Calculated properties

| crystal | system | functional | remark | result |
|---|---|---|---|---|
| Ga-Zn-O in the amorphous phase (Ga:Zn at. ratio 1:2) | Zn atom (bonded to 5 O; to 4 O without the defect; 2.69 Å from the defect) at interstitial H (charge -1; as a hydroxyl; nearest metals Ga at 2.3 Å, Zn at 2.4 Å, Zn at 2.6 Å, Zn at 2.7 Å and Zn at 3.0 Å) | r2SCAN | such values missed their lab check; a learned potential made the glass; metals trap two of the electrons, and in HSE06 such forms are almost never as stable as charge +1; includes a lasting rearrangement of the glass | C_Q (e²qQ/h) of ⁶⁷Zn -13.6 MHz; asymmetry parameter η of the electric field gradient tensor 0.85 |
| amorphous Ga-Zn oxide (Ga:Zn = 1:5) | Zn atom (bonded to 4 O; 3.85 Å from the defect) at an O vacancy (charge 0; the missing O was bonded to 4 Zn; nearest metals Zn at 1.6 Å, Zn at 1.7 Å, Zn at 1.9 Å, Zn at 2.4 Å and Zn at 3.1 Å) | HSE06 on r2SCAN geometries | such values missed their lab check; a learned potential made the glass | C_Q (e²qQ/h) of ⁶⁷Zn -14.2 MHz |
| amorphous In-Zn oxide (In:Zn = 1:5) | Zn atom (bonded to 4 O; 3.78 Å from the defect) at an O vacancy (charge +2; the missing O was bonded to 1 In and 3 Zn; nearest metals Zn at 1.7 Å, Zn at 1.9 Å, Zn at 2.5 Å, In at 2.7 Å and Zn at 3.3 Å) | r2SCAN | such values missed their lab check; a learned potential made the glass; includes a lasting rearrangement of the glass | C_Q (e²qQ/h) of ⁶⁷Zn -11.1 MHz; asymmetry parameter η of the electric field gradient tensor 0.84 |
| In-Zn-O in the amorphous phase (In:Zn at. ratio 1:3) | Zn atom (bonded to 4 O at 1.90 to 2.03 Å) (the lower in coupling of 2 such), quenched, defect-free, sample ID 7 | r2SCAN | such values missed their lab check; a learned potential made the glass; the sign means little, as η is near 1 | C_Q (e²qQ/h) of ⁶⁷Zn -14.9 MHz; asymmetry parameter η of the electric field gradient tensor 0.91 |
| amorphous In-Ga-Zn oxide (In:Ga:Zn = 1:3:6) | Zn atom (bonded to 5 O at 1.92 to 2.33 Å), defect-free, quenched sample 6 | r2SCAN | such values missed their lab check; a learned potential made the glass | C_Q (e²qQ/h) of ⁶⁷Zn -17.8 MHz; asymmetry parameter η of the electric field gradient tensor 0.66 |